Q: What does AM05 give for a neutral N-site vacancy (3-fold site) in LaRbSiC4N8 [I-4, no. 82] (30-atom supercell, referenced to the pure elements) (remark: doubtful: it includes the strain energy of another functional's geometry)?
A: The defect formation energy is 3.05 eV.

Q: What does SevenNet-l3i5 (machine-learned potential) give for a Co-on-Ru substitution in Cu2RuTa [I4/mmm, no. 139] (1 of 9 replaced)?
A: The substitution energy E_sub is -0.05 eV.